Computed values

Formula, Symmetry, Case, Theory, Remark, Result, lab value
triclinic Ni2ZrO4, P1, -, r²SCAN+U, -, E_f -2.25 eV per atom, -
LiMg2MnN4, Pmn21, -, r²SCANh, -, theoretical direct band gap 1.89 eV; calculated density 2.98 g/cc; decomposition energy ΔE_d (compound minus competing phases) 308 meV/atom, -
TiNb2Mn4Zn, P4/mmm, -, r2SCAN, -, E_f -0.04 eV per atom, -
Ta4B3, Cmcm, no spin, r2SCAN, -, E_f -0.76 eV per atom, -
Ti2MnFeRuCu, Pmm2, -, r2SCAN, -, E_f -0.29 eV per atom, -
orthorhombic Ti2TaCN2, Immm, -, r2SCAN, -, calculated density 8.69 g/cc; decomposition energy ΔE_d (compound minus competing phases) 73 meV/atom; cohesive energy 7.20 eV per atom; electronic density of states at the Fermi level N(E_F) 0.35 per eV per atom, -
cubic Y2ZnSe4, Fd-3m, -, r²SCAN+rVV10, -, magnetization M 0.00 μB/atom, -
trigonal Sc2Cr3O12, P-3, -, HSE06, -, theoretical energy band gap 0.00 eV, -
triclinic PNTe, P-1, -, r²SCAN+rVV10, -, E_f -0.15 eV per atom, -
monoclinic Pt2Ga2Te5, Pm, -, r²SCAN+rVV10, -, V/N 27.8 A^3/atom, -
orthorhombic Ti3FeC4, Cmmm, -, r2SCAN, -, modulus of elasticity in shear 191 GPa; Young modulus 462 GPa, -
Li7Sc8Cu8BeGa6Al, R3m, -, PBEsol, -, bulk elastic modulus 86 GPa, -
cubic NbBe12, Fm-3c, -, r2SCAN, -, E_f -0.06 eV per atom, "NbBe12 (I4/mmm): formation enthalpy = -29.8 kcal/mol, or -0.0994 eV/atom (298 K)"
hexagonal TaMoFe4, P6_3mc, -, r2SCAN, -, E_f 0.01 eV per atom, -
monoclinic La2PNSe4, P2_1, -, r²SCAN+rVV10, -, E_f -1.53 eV per atom, -
Mg2RuO4, P4122, -, HSE06, -, theoretical energy band gap 1.12 eV, -
monoclinic CuPd2F6(013) surface, P2_1/c, -, r²SCAN+rVV10, perhaps lowered by a distortion, γ_surf 0.83 J/m2, -
Lu2CdO4, Fd-3m, -, r2SCAN, -, calculated density 8.54 g/cc; cohesive energy 6.08 eV per atom, -
MnNi2Bi, Pmmn, -, r²SCAN+rVV10, -, maximum local magnetic moment 3.52 μ_B; spontaneous magnetization 0.00 T; absolute DOS spin polarization at E_F 0.00 %; energetic preference for ferromagnetism over the lowest-lying alternative ordering -96 meV per magnetic atom, -
HfV2Co, P4/nmm, -, r2SCAN, -, maximum local magnetic moment 1.62 μ_B; spontaneous magnetization 0.06 T; absolute DOS spin polarization at E_F 33 %, -
Th2TcCo3, C2/m, compare: mixture, LDA against the same mixture relaxed again, -, ΔE_LDA vs. competing-phase mixture 41 meV/atom, -
hexagonal Zr3Os3BeSi2(11-21) surface, P-62m, -, r2SCAN, -, γ_surf 2.61 J/m2, -
orthorhombic Y2Th2Cr8Al5GeC6, Amm2, "double counting: fixed, bands: pbesol, kelvin: 600", "PBEsol+DMFT at 600 K with a fixed double counting, paramagnetic", -, "paramagnetic DMFT band gap 0.0 eV; DMFT mass renormalization 1.70; linear specific-heat coefficient γ (DMFT, per f.u.) 86.5 mJ/(mol K²); largest screened local moment along one axis from paramagnetic DMFT 0.77 μ_B; largest equal-time local moment along one axis in DMFT 2.14 μ_B", -
tetragonal HfNb2MoS2, P4mm, -, MS2, -, E_f -0.83 eV per atom, -